the CrYO₄F(100) surface (C2/m) (O-terminated, with F and Cr beneath, from the bulk band edges) was studied in r2SCAN meta-GGA, where its ionization potential equals 9.56 eV.